ωB97X-D3(BJ) gives gaseous Ru(dmpd)2 (name: bis(2,4-dimethylpentadienyl)ruthenium) a zero point energy (ZPE) of 8.874 eV.
ωB97X-D3(BJ) gives gaseous IrCp(NCMe)⁺ (doublet, cation of: (acetonitrile)(cyclopentadienyl)iridium) a zero point energy (ZPE) of 3.593 eV.
ωB97X-D3(BJ) predicts that gaseous TeMe(CF3)⁻ (doublet, anion of: methyl(trifluoromethyl)tellurium) has a zero point energy (ZPE) of 1.307 eV.
ωB97X-D3(BJ) predicts that gaseous SiFBrI2⁺ (doublet, cation of: bromofluorodiiodosilane) has a zero point energy (ZPE) of 0.179 eV, a lowest harmonic vibrational frequency of 76 cm^-1 and a harmonic wavenumber of the highest-frequency mode of 984 cm^-1.
ωB97X-D3(BJ) predicts that gaseous PtI3⁻ (singlet, anion of: platinum triiodide) has a zero point energy (ZPE) of 0.049 eV.
ωB97X-D3(BJ) gives gaseous PtBr(CO)⁺ (singlet, cation of: bromo(carbonyl)platinum) a zero point energy (ZPE) of 0.251 eV.
ωB97X-D3(BJ) gives gaseous HfF2(NMe2)⁻ (singlet, anion of: (dimethylamido)difluorohafnium) a zero point energy (ZPE) of 2.285 eV.
ωB97X-D3(BJ) predicts that gaseous IrO2(OH)⁺ (doublet, cation of: hydroxodioxoiridium) has a zero point energy (ZPE) of 0.510 eV, a lowest harmonic vibrational frequency of 144 cm^-1 and a harmonic wavenumber of the highest-frequency mode of 3700 cm^-1.
ωB97X-D3(BJ) predicts that gaseous MoCl4(PMe3)2 (name: tetrachlorobis(trimethylphosphine)molybdenum) has a zero point energy (ZPE) of 6.454 eV.
ωB97X-D3(BJ) gives gaseous CH2=NH (name: methanimine) a zero point energy (ZPE) of 1.097 eV, a lowest harmonic vibrational frequency of 1081 cm^-1 and a harmonic wavenumber of the highest-frequency mode of 3479 cm^-1.
ωB97X-D3(BJ) predicts that gaseous ZrClBr3⁺ (doublet, cation of: tribromochlorozirconium) has a zero point energy (ZPE) of 0.106 eV, a lowest harmonic vibrational frequency of 44 cm^-1 and a harmonic wavenumber of the highest-frequency mode of 477 cm^-1.
ωB97X-D3(BJ) predicts that gaseous AsMe⁻ (doublet, anion of: methylarsenic) has a zero point energy (ZPE) of 0.938 eV, a lowest harmonic vibrational frequency of 523 cm^-1 and a harmonic wavenumber of the highest-frequency mode of 3083 cm^-1.